Computed values

Q: What does PBEsol give for the (010) surface of TaW3Mo [Fmm2] (6.7 Å film)?
A: The surface energy is 3.40 J/m2.

Task: estimate the PBEsol result for an InGaAsSb(112̄0) slab [R3m, rhombohedral] (4.4 Å thick).
Answer: ionization potential 4.97 eV

Q: What does PBEsol give for a β-Ta₂N(101̄0) slab (4.6 Å thick)?
A: The density of states within about 0.2 eV of the Fermi level is 0.721 states/eV per atom.

Q: What does PBE+D3(BJ) give for Hf₂PS₂Cl [Pm, monoclinic]?
A: The volume is 21.9 Å³/atom.

Task: estimate the PET-MAD-S 1.6 (machine-learned potential) result for the (010) surface of Ga2AlP2As [Cm] (5.9 Å film).
Answer: surface energy 0.90 J/m2

Task: estimate the PBE result for Mg₆SbP₂As [C2/m, monoclinic].
Answer: density of states within about 0.4 eV of the Fermi level 0.126 states/eV per atom

Q: What does MACE-MPA-0+D3(BJ) (machine-learned potential) give for BiAsSeTe₂ [R3m, rhombohedral]?
A: The formation energy is -0.17 eV/atom.

Q: What does PBEsol give for neutral Li in an interstitial position (Liᵢ) in ScIn₂AlO₆ [R3, rhombohedral] (supercell of 40 atoms)?
A: The largest shift of a host atom is 0.308 Å.

Q: What does PBEsol give for the (111) surface of IrAl3 [Pm-3m] (8.9 Å film)?
A: The mean distance to the nearest neighbour is 2.647 Å, the distance between the film's outermost nuclei is 6.843 Å and the shortest distance between two atoms is 2.610 Å.

Q: What does MACE-MPA-0 (machine-learned potential) give for ZrSn2GeSi2N8 [Pm] (remark: doubtful: the cell and its end members may not have kept one structure)?
A: The energy of mixing from Sn3GeSi2N8 and Zr3GeSi2N8 in the Pm structure is 15.43 meV/atom.

In the lab, bulk As2Se3 (phase not stated) shows a smallest direct gap of 2.2 eV (single crystal, optical absorption and photoconduction).
Task: estimate the HSE06 result for a two-dimensional (2D) nanosheet of As₂Se₃ [C2/m, monoclinic] (1L).
Answer: calculated smallest direct gap 1.337 eV

Task: estimate the r2SCAN result for a Ni₃In₂Sb₂(010) slab [Cm, monoclinic] (6.1 Å thick).
Answer: density of states within about 0.2 eV of the Fermi level 0.547 states/eV per atom

Task: estimate the PBE result for Li₄Cl₃Br [R3̄m, rhombohedral].
Answer: hole mass (harmonic mean over directions) 0.892 m_e, shear modulus (Hill average) 18.89 GPa, Young's modulus (Hill average) 46.91 GPa, elastic constant C11 58.17 GPa and elastic constant C12 18.16 GPa

Q: What does SevenNet-0 (machine-learned potential) give for substitutional Ni on the Cu site (NiCu) in Zr₅CuPb₃ [P6₃/mcm, hexagonal] (1 of 4 replaced)?
A: The substitution energy is -0.39 eV.

Task: estimate the r²SCAN+D3(BJ)-ATM result for neutral B in an interstitial position (Bᵢ) in C49 ZrSi₂ (supercell of 30 atoms).
Answer: density of states within about 0.4 eV of the Fermi level 0.350 states/eV per atom

Q: What does rSCAN give for Al₂PAs [R3m, rhombohedral] (remark: doubtful: it includes the strain energy of another functional's geometry)?
A: The formation energy is -0.70 eV/atom.